Simulation summary

cubic OsScNaH$_{6}$ [F$\bar{4}$3m], fixed NaLaOsH$_{6}$ cell / HLE16 / relative permittivity ε$_{r}$ (electronic contribution, averaged over directions): 6.921 / long-wavelength refractive index n$_{∞}$ averaged over polarisation directions: 2.631 / birefringence (n$_{e}$ − n$_{o}$): 0.000
ThCl4 [I41/amd] / PBEsol / relative permittivity ε$_{r}$ (electronic contribution, averaged over directions): 3.922 / long-wavelength refractive index n$_{∞}$ averaged over polarisation directions: 1.980 / birefringence (n$_{e}$ − n$_{o}$): -0.103
triclinic AlRbBrCl$_{5}$ [P1] / PBEsol / relative permittivity ε$_{r}$ (electronic contribution, averaged over directions): 2.544 / long-wavelength refractive index n$_{∞}$ averaged over polarisation directions: 1.595
cubic Cu$_{6}$AsN [Fm$\bar{3}$m] / r²SCAN (remark: doubtful) / relative permittivity ε$_{r}$ (electronic contribution, averaged over directions): 9.361 / long-wavelength refractive index n$_{∞}$ averaged over polarisation directions: 3.060
tetragonal InCuCa$_{2}$S$_{4}$ [I$\bar{4}$2m] / PBEsol (remark: doubtful) / relative permittivity ε$_{r}$ (electronic contribution, averaged over directions): 6.303 / lattice thermal conductivity at room temperature, averaged over x, y and z: 1.974 W m⁻¹ K⁻¹ / in-plane (⊥ c) lattice thermal conductivity at room temperature: 2.546 W m⁻¹ K⁻¹ / lattice thermal conductivity κ$_{L}$ along c at room temperature: 0.829 W m⁻¹ K⁻¹ / lattice thermal conductivity (κ$_{xx}$ + κ$_{yy}$ + κ$_{zz}$)/3 at room temperature with one isotope per element: 1.977 W m⁻¹ K⁻¹ / long-wavelength refractive index n$_{∞}$ averaged over polarisation directions: 2.510
orthorhombic MgCd$_{5}$S$_{4}$Se$_{2}$ [Pmm2] / r2SCAN+D3(BJ)-ATM / relative permittivity ε$_{r}$ (electronic contribution, averaged over directions): 5.409 / long-wavelength refractive index n$_{∞}$ averaged over polarisation directions: 2.326
cubic Ba$_{3}$GeS$_{5}$ [P$\bar{4}$3m] / r²SCAN / relative permittivity ε$_{r}$ (electronic contribution, averaged over directions): 4.364 / long-wavelength refractive index n$_{∞}$ averaged over polarisation directions: 2.089 / birefringence (n$_{e}$ − n$_{o}$): 0.000
monoclinic Pb$_{4}$SrBaTe$_{6}$ [C2/m], uniaxially strained by -2.4% along [010] / PBEsol (remark: doubtful) / relative permittivity ε$_{r}$ (electronic contribution, averaged over directions): 15.94 / long-wavelength refractive index n$_{∞}$ averaged over polarisation directions: 3.992
rhombohedral Cd$_{4}$MgS$_{2}$Se$_{3}$ [R3m] / PBEsol (remark: doubtful) / relative permittivity ε$_{r}$ (electronic contribution, averaged over directions): 6.707 / long-wavelength refractive index n$_{∞}$ averaged over polarisation directions: 2.590
monoclinic AlAcLi$_{2}$Se$_{3}$S [Cm] / r²SCAN / relative permittivity ε$_{r}$ (electronic contribution, averaged over directions): 5.423 / long-wavelength refractive index n$_{∞}$ averaged over polarisation directions: 2.329
monoclinic ZnCdSSe [Pm] / r²SCAN / relative permittivity ε$_{r}$ (electronic contribution, averaged over directions): 5.923 / long-wavelength refractive index n$_{∞}$ averaged over polarisation directions: 2.434
monoclinic strontium aluminate (SrAl$_{2}$O$_{4}$) [C2], -1.5% equibiaxial strain in (010) / r2SCAN+D4 / relative permittivity ε$_{r}$ (electronic contribution, averaged over directions): 2.766 / long-wavelength refractive index n$_{∞}$ averaged over polarisation directions: 1.663 [measured: unstrained SrAl2O4 (P21): refractive index 1.663 (at 589 nm, greatest principal value)]
AuAsO4 [C2/c] / PBEsol (remark: doubtful: it relaxed to a cell whose proportions differ from the given one's by over 8%) / relative permittivity ε$_{r}$ (electronic contribution, averaged over directions): 4.194 / long-wavelength refractive index n$_{∞}$ averaged over polarisation directions: 2.048
monoclinic CsHSe [P2$_{1}$/m] / r2SCAN+D3(BJ)-ATM / relative permittivity ε$_{r}$ (electronic contribution, averaged over directions): 2.847 / long-wavelength refractive index n$_{∞}$ averaged over polarisation directions: 1.687
orthorhombic ZnMg$_{3}$Se$_{4}$ [Amm2], (010)-plane biaxial strain: +2%, cell clamped out of plane / r2SCAN+D4 / relative permittivity ε$_{r}$ (electronic contribution, averaged over directions): 4.514 / long-wavelength refractive index n$_{∞}$ averaged over polarisation directions: 2.125
tetragonal CdAt$_{2}$ [I$\bar{4}$2d] / PBEsol / relative permittivity ε$_{r}$ (electronic contribution, averaged over directions): 5.814 / long-wavelength refractive index n$_{∞}$ averaged over polarisation directions: 2.411 / birefringence (n$_{e}$ − n$_{o}$): 0.020